Computed values

At the PET-MAD-S 1.6 (machine-learned potential) level, a neutral Au antisite on the Zn site (Au_Zn) (site 1 of 3) in Au3Ba2GeZn4 (space group P-4m2) (vs. pure elements, 30 atoms/cell) shows an energy of formation of -0.05 eV.